Simulation summary

Crystal; Space group; Functional; V/N [Å³/atom]
B2HfV4; Cmmm, No. 65; DFT (r2SCAN); 12
As4K4Sr2Ti; Cc, No. 9; r2SCAN+rVV10; 32